{"compound": "Mg4Al6OS12", "space_group": "I-43m", "method": "HSE06", "calculated least direct gap [eV]": 2.78}
{"compound": "NiVB", "space_group": "Cmcm", "method": "r2SCAN", "shear modulus [GPa]": 163, "Young's modulus [GPa]": 405}
{"compound": "Sn3Cu4As", "space_group": "P3m1", "method": "r2SCAN+rVV10", "formation energy [eV per atom]": 0.03}
{"compound": "AlRu12Zr3C4(100) surface", "space_group": "P4/mmm", "method": "r2SCAN", "remark": "on the ZrRu2Al side of (100), with the saddle 0.23 eV below the gas", "barrier to splitting gaseous N2 in r2SCAN [eV]": 0.00}
{"compound": "Rh3Ga5GeO14(10-14) surface", "space_group": "R3", "method": "r2SCAN", "remark": "may be polar", "surface energy [J/m²]": 1.47}
{"compound": "V3Ca5O13", "space_group": "P-1", "method": "r2SCAN+U", "formation energy [eV per atom]": -2.96}
{"compound": "Al2Fe3Mo", "space_group": "P-3m1", "method": "HSE06", "calculated least direct gap [eV]": 1.56, "calculated band gap with spin-orbit coupling [eV]": 1.24}
{"compound": "Sn4Ni2Te(0001) surface", "space_group": "P-3m1", "system": "without spin polarization", "method": "r2SCAN", "surface energy [J/m²]": 0.04}